DFT results

Formula & System & Functional & Remark & Quadrupole coupling C_Q of ¹⁷O [MHz] \\
\hline
amorphous In-Ga-Zn-O (In:Ga:Zn = 1:2:1) & O atom (bonded to 2 In and 1 Zn; 2.57 Å from the defect) at interstitial H (charge -1; as a hydroxyl; nearest metals Zn at 2.3 Å, Ga at 2.6 Å, In at 2.7 Å, In at 2.7 Å and In at 2.8 Å) & LAK on r2SCAN geometries & such values missed their lab check; a learned potential made the glass; metals trap two of the electrons, and in HSE06 such forms are almost never as stable as charge +1; includes a lasting rearrangement of the glass & 4.68 \\
non-crystalline In-Zn oxide of metal composition In:Zn = 1:3 & O atom (bonded to 1 In and 3 Zn; 3.53 Å from the defect) at an O vacancy (charge 0; the missing O was bonded to 1 In and 3 Zn; nearest metals Zn at 1.5 Å, Zn at 1.5 Å, In at 2.1 Å, Zn at 2.5 Å and Zn at 3.0 Å) & LAK on r2SCAN geometries & such values missed their lab check; a learned potential made the glass; it may ionize in a larger cell & 3.63 \\